{"formula": "bare wurtzite ZnO(10-10)", "case": "surface Zn atom (bonded to 3 O, and to F of the adsorbate; 0.1 Å above the adsorbate-free surface's top heavy atom; Zn-O 1.93 to 2.06 Å, Zn-adsorbate F 1.86 Å; one of 2 alike) beside reacted NF3 (split into FN (on O) and 2 × F (on Zn)), coverage 0.75 per nm²", "xc": "r²SCAN ΔSCF on r²SCAN+rVV10 geometries", "remark": "its lab check passed, but had no case like this; its calibration, in a metal, may not carry over; other products may be lower", "E_B(Zn 2p3/2) (adsorbate-free surface E_vac = 0, calibrated to one experimental line) [eV]": 1026.31}